* LiTiRh2 (space group Fm-3m): PET-OMAD-S (machine-learned potential) formation enthalpy -0.64 eV atom⁻¹
* Sr2TiN2Br2 (space group I4/mmm): SevenNet-0 (machine-learned potential) (remark: doubtful: it relaxed to a cell whose proportions differ from the given one's by over 8%) formation enthalpy -1.61 eV atom⁻¹
* Ge6 Si5 Sn1 (space group No. 8): DFT-PBEsol formation enthalpy 0.04 eV atom⁻¹
* KLaRu2O6 (space group P4/mmm): DFT-PBEsol formation enthalpy -1.83 eV atom⁻¹